1. bixbyite indium oxide in Ia-3, #206, Mg incorporated on the In sublattice complexed with an In monovacancy, at In sites with 6 O neighbors (average 2.18 Å) and 6 O neighbors (average 2.19 Å), spin moment 0 μB in the -2 charge state and 1 μB in the -3 charge state, with the -2 charge state in a metastable structure: r²SCAN (remark: one charge is never the lowest (negative U); a lower electronic state was found; the pair isn't bound at some charges; one vibration describes it poorly; from an extrapolated curve; such values missed their lab check) Huang Rhys factor (charge -3, from the geometry of charge -2) 110
2. amorphous In-Ga oxide (In:Ga = 3:1), O atom (neighbours Ga at 1.93 Å (which has 4 O), In at 2.20 Å (5 O), In at 2.37 Å (5 O), In at 2.42 Å (6 O); 3.18 Å from the defect) at an O vacancy (charge 0; the missing O was bonded to 2 In and 2 Ga; nearest metals Ga at 1.7 Å, In at 2.3 Å, Ga at 2.4 Å, In at 2.5 Å and Ga at 3.5 Å): LAK on r2SCAN geometries (remark: such values missed their lab check; a learned potential made the glass; the structure isn't a minimum in HSE06; it may ionize in a larger cell) quadrupole coupling C_Q of ¹⁷O 2.70 MHz, field-gradient asymmetry η 0.72
3. bare Ta(110) surface, ordered monolayer of the thiol C11H25NS (R-SH → RS* + ½ H2, R = 11-aminoundecyl): BEEF-vdW on rev-vdW-DF2 geometries (remark: this kind of calculation missed its lab check) packing density with the lowest energy per molecule (out of 3.72, 4.35 and 5.21) 4.35 molecules/nm²
4. gas-phase reaction AlMeCl2 + NH3 → AlMeCl(NH2) + HCl: PBE0-D3(BJ) (remark: not checked against measurements) reaction entropy at 298 K and 1 bar -9 J/(mol K)
5. wurtzite gallium nitride in P6₃mc, #186, Mn incorporated on the Ga sublattice complexed with P incorporated on the N sublattice, charge +1, spin 3/2, about Cs symmetry, nucleus: P with 1 Mn at 2.21 Å and 3 Ga at 2.25 to 2.26 Å, part of the defect, 2.21 Å from the atom with the most spin: r2SCAN on HSE06 geometries net spin on the atom (in its Voronoi cell) -0.106 electrons
6. gaseous SiH2(NMe2)2, name: bis(dimethylamino)silane: binary-encounter-Bethe (BEB) theory on G0W0 levels//ωB97X-D3(BJ) (remark: not checked against measurements) electron energy at the peak of the ionization cross section 72 eV
7. the Si vacancy on Si-terminated C11b WSi2(112), top atoms shifted to the lowest form found in the cut's own cell: r²SCAN (remark: this method missed its lab check on pure metals' adatoms; may depend on the cell's size; this form of the face wouldn't be stable in equilibrium) migration barrier (along [11-1]) 1.01 eV, migration barrier (across [11-1]) 0.27 eV
8. gas-phase ion-pair formation e⁻ + Sc(SiMe3)Cl2 → ScCl2⁻ + SiMe3⁺ + e⁻: CCSD(T)//ωB97X-D3(BJ) (remark: not checked against measurements; spin-contaminated) thermochemical threshold energy at 0 K 7.13 eV
9. MoO2(acac)2 adsorbed on Mo(110) precovered with 4.6 O per nm², 1.75 nm² cell, acac: acetylacetonate: rev-vdW-DF2 longest C-O bond length within the adsorbate 1.45 Å
10. the gas-phase protolysis CrO2Cl2 + CH3CH(CH3)OH → CrO2(CH3CH(CH3)O)Cl + HCl: transition-state theory with Eckart tunneling on r2SCAN-D4//ωB97X-D3(BJ) (remark: the same calculation in ωB97M-V missed its lab check on rates) log10 of the rate constant in cm³ molecule⁻¹ s⁻¹ (100 °C, high-pressure limit) -20.0, log10 of the rate constant in cm³ molecule⁻¹ s⁻¹ (200 °C, high-pressure limit) -19.1, log10 of the rate constant in cm³ molecule⁻¹ s⁻¹ (300 °C, high-pressure limit) -18.5, log10 of the rate constant in cm³ molecule⁻¹ s⁻¹ (400 °C, high-pressure limit) -18.0
11. Ru₂₄W₃₆C₄₀ with an amorphous structure, melted and then quenched: GGA-PBEsol (remark: some light atoms bonded to each other; not fully relaxed; a learned potential made the glass) shortest distance from Ru to the nearest Ru 2.51 Å, shortest distance from Ru to the nearest W 2.46 Å, shortest distance from Ru to the nearest C 1.89 Å, shortest distance from W to the nearest W 2.61 Å, shortest distance from W to the nearest C 1.98 Å, shortest distance from C to the nearest C 1.40 Å
12. aqueous cleavage of the Si-Si bond of SiH(OH)-Si on an edge of a ten-atom cage cut from silicon and capped with H, as on a (100) face (a cluster model of silicon) by acid hydrolysis with H3O⁺, 3 added explicit waters, c(etchant) = 1 mol/L, direct no-adduct path instead of the lowest path located: r2SCAN-D4/SMD//B3LYP-D4 (remark: this method missed its lab check; probably too high, as the hydronium must stay beside the bond) Gibbs energy barrier at 25 °C (largest rise from the reactants or any minimum reached first) 142.0 kJ/mol
13. wurtzite CdSe in P63mc, Ir on Cd's site: DD-RSH-CAM zero phonon line (electron capture at charge +1) 1.39 eV, relaxation energy (electron capture at charge +1) 0.42 eV, mean phonon energy (electron capture at charge +1) 22 meV, lower bound on the Huang Rhys factor (electron capture at charge +1) 19.5, classical barrier to nonradiative capture (electron capture at charge +1) 0.55 eV, emission peak if radiative (electron capture at charge +1) 0.97 eV
14. amorphous SiO2 with 4.1 OH per nm², band of the O-H stretch of hydrogen-bonded OH bonded to Hf and Si (one mode per cell) at the reacting site before the step O-H* + O-HfBr3* → (O)2HfBr2* + HBr (earlier: HfBr4 binds at O-H and loses Br as HBr), 1.5 nm² cell: r2SCAN+rVV10 (remark: not checked against measurements; one small patch, and a learned potential made the glass) infrared intensity (per cell, field normal to the surface) 91 km/mol
15. amorphous In-Ga oxide (In:Ga = 1:2), O atom (neighbours Ga at 1.82 Å (which has 3 O), Ga at 1.89 Å (5 O), In at 2.10 Å (6 O); 2.7 Å from the defect) at an O vacancy (charge 0; the missing O was bonded to 3 Ga; nearest metals Ga at 1.4 Å, Ga at 1.6 Å, Ga at 2.3 Å, In at 3.2 Å and In at 3.7 Å), 1 eV broadening, energy scale calibrated to ZnO's measured peak: r2SCAN with half a core hole (remark: such values missed their lab check; a learned potential made the glass; includes a lasting rearrangement of the glass) onset of the O K-edge absorption (where the cross-section reaches 0.25 Mb) 532.01 eV, centroid of the O K-edge absorption (over 528 to 548 eV) 539.44 eV, peak energy of the O K-edge absorption (the only peak) 539.6 eV
16. wet-etch step in which aqueous F⁻ breaks the Si-Ge bond of the SiGe cluster model SiF₃-Ge(SiH₃)₃, 3 extra explicit H2O, [etchant] = 1 M, associative pathway: ωB97M-V/SMD//B3LYP-D4 (remark: this method missed its lab check; in ωB97M-V/SMD it lies below a neighboring minimum, so is no barrier from that side) Gibbs energy of the fourth transition state relative to the separated reactants (H transfer, 25 °C) -17.9 kJ/mol